Calculated properties

Calculations on MgSb2(PO4)2(OH)2 (P1) with HSE06 yield a calculated direct band gap of 4.89 eV.

With HSE06, we obtain for CaCTeO5 (Pbca) a calculated direct band gap of 5.48 eV.

With HSE06, we obtain for LiTaO2 (P6_3/mmc) a calculated direct band gap of 2.71 eV and a calculated SOC-corrected band gap of 2.47 eV.

Calculations on LiBeAsO4 (R3) with HSE06 yield a calculated direct band gap of 6.48 eV.

With r2SCAN, we obtain for CrFeP (Pnma) a calculated direct band gap of 0.67 eV.

With HSE06, we obtain for SrS3 (Aea2) a calculated direct band gap of 2.07 eV.

Calculations on Cu2Mn3O8 (C2/m) with HSE06 yield a calculated direct band gap of 2.76 eV, a ρ of 5.34 g cm⁻³ and an energy relative to competing phases of -8 meV/atom. In experiments on it, the density is 5.23 g/cm³ (monoclinic, single crystal, directly measured density, not X-ray).

With HSE06, we obtain for Ni4TiGeO8 (R3m) a calculated direct band gap of 2.99 eV, a ρ of 5.56 g cm⁻³ and an energy relative to competing phases of 79 meV/atom.